Simulation summary

M06-SX predicts that a neutral S vacancy (site 2 of 4) in MgCd5S4Te2 (P3m1) (36-atom cell) has a calculated maximum bandgap in the neighbourhood of the Fermi energy of 1.162 eV and a calculated HOMO-LUMO gap of 1.162 eV.
DFT-PBEsol predicts that tetragonal Sn5AuP4 (I4/mmm) has a cell volume per atom of 21.3 Å³/atom.